Computed values

HSE06 predicts that orthorhombic RbSbS3 (space group Pbcm, orthorhombic) has a calculated direct band gap of 2.09 eV and a calculated band gap with SOC of 2.09 eV.